Simulation summary

crystal  space group  system  method  remark  energy of substitution [eV]
Rh3Ga4  R-3m  Ir substituting for Rh (Ir_{Rh}) (14-fold site), 1/12 substitution  PET-MAD-S 1.6 (machine-learned potential)  -  0.62
ZrVGe  I4/mmm  Ti substituting for vanadium (Ti_{V}), 1/10 substitution  vdW-DF2  doubtful: it includes the strain energy of another functional's geometry  -0.31
SnGeSi10  P3m1  C substituting for Si (C_{Si}) (site 9 of 10), 1/40 substitution  r²SCAN+SOC  -  2.24
Ga4PAs3  P-4m2  Te substituting for P, 1 in 4  HSE  doubtful  1.46
Ag4TeO4S  P213  Zn substituting for Ag (3-fold site), 1 in 16  r²SCAN  -  -0.35
Hf2ZrSnSe8  P3m1  Bi substituting for Sn (Bi_{Sn}), 1/4 substitution  PET-OMat-S+D3(BJ) (machine-learned potential)  -  0.96
barium titanium oxide  Pm  Ge substituting for O (Ge_{O}) (next to 1 Ti), 1/18 substitution  GAM  doubtful: it includes the strain energy of another functional's geometry  7.73
nickel aluminum oxide  I41/amd  Sc substituting for Ni (Sc_{Ni}), 1/4 substitution  GGA-PBEsol  -  -6.34
ZnTe  P6422  Pd substituting for Zn, 1 in 12  HSE  doubtful: it includes the strain energy of another functional's geometry  0.99
In4Sn3O12  P1  Ga substituting for In (Ga_{In}) (site 3 of 4), 1/8 substitution  r²SCAN+D3(BJ)  doubtful: the cell isn't fully relaxed  -0.11
NaFeSO4F  P-1  H substituting for O (H_{O}) (site 4 of 4), 1/16 substitution  r²SCAN  -  4.14
MoAl5  R-3c  Zn substituting for Mo (Zn_{Mo}), 1/8 substitution  DFT-LDA  doubtful: it includes the strain energy of another functional's geometry  2.79
WAl5  P6322  Sb substituting for Al (Sb_{Al}) (site 1 of 3), 1/30 substitution  GGA-PBEsol  -  1.72
Rb2AcLaS4  P2/m  Sb substituting for S (Sb_{S}) (next to 2 Ac, 1 La and 3 Rb), 1/16 substitution  HSE  doubtful: it includes the strain energy of another functional's geometry  3.84
wurtzite zinc(II) sulfide  P63mc  Na substituting for Zn (Na_{Zn}), 1/18 substitution  r²SCAN+D3(BJ)  -  1.35
Y3Co2Sn3  P-1  Pb substituting for Sn (Pb_{Sn}) (3-fold site), 1/12 substitution  GGA-PBEsol  -  0.81